First-principles data

* O vacancy in the near-interface region of crystalline monoclinic HfO2(001) on amorphous SiO2, within monoclinic HfO2, 2.5 Å away from interface no. 1: r2SCAN meta-GGA (remark: one site in one model; a metastable level in HSE06; the same calculation in HSE06 missed its lab check) E(+2/+1) − Ev, m-HfO2 2.81 eV, E(+1/0) − Ev, m-HfO2 2.75 eV